Calculated properties

MACE-MPA-0 (machine-learned potential) predicts that the (11-20) surface of rhombohedral MgSnSSe in R3m (5.9 Å film) has a surface energy of 0.31 J/m2.